amorphous HfO$_2$ bearing 6.7 OH groups per square nanometer, N atom (bonded to 2 C and Ta; one of 4 alike) of intact adsorbed Ta(NMe2)5, coverage 0.84 per nm² | r²SCAN+rVV10 (remark: one small patch, and a learned potential made the glass; a bond of the surface opens) | d$_{min}$(N–C) 1.45 angstrom | maximum bond distance r$_{max}$(N–C) 1.46 angstrom | d_N-Ta 2.05 angstrom | Δz above the uppermost heavy atom of the adsorbate-free surface 2.1 angstrom